DFT results

Compound, Space group, Theory, Remark, ΔE_f [eV atom⁻¹]
ClCsGeI2, Pmmm, GGA-PBEsol, -, -1.11
CaMn3O12Pt4, Immm, PBE+U, -, -1.47
Hf2ZrNbSe8, P-4m2, MACE-MPA-0 (machine-learned potential), -, -0.86
CdSiTe4Zn, Aem2, GGA-PBEsol, -, -0.21
TiRuCoNi, F-43m, PBE+rVV10L, -, -0.17
O4ScTa, C2/c, LAK, doubtful: it includes the strain energy of another functional's geometry, -3.52
ordered AlAs0.8Sb0.2, Cm, GGA-PBEsol, -, -0.36
Al2O6SrZr, P4/mmm, PW91, -, -3.17
C5GeSi5Sn, Pm, PBE+D3(BJ), -, 0.26
GeSi5, P2/m, PW91, doubtful: it includes the strain energy of another functional's geometry, 0.01
BiVTe4, C2/m, GGA-PBE, doubtful: it includes the strain energy of another functional's geometry, -0.09
Heusler Ni2SnV, -, SevenNet-0 (machine-learned potential), -, -0.15